Computed values

Calculations on Al(Me-amd) adsorbed on Ru(0001) (Me-amd: N,N'-dimethylacetamidinate) with optB88-vdW//rev-vdW-DF2 (remark: the same calculation in rev-vdW-DF2 missed its lab check) yield an energy of formation from Al(s), CH4(g), NH3(g) and H2(g) of 1.36 eV.